Compound, Space group, Method, E_form [eV/atom]
Cr₄MoCAs₄, P3m1, PET-OMat-S (machine-learned potential), 0.01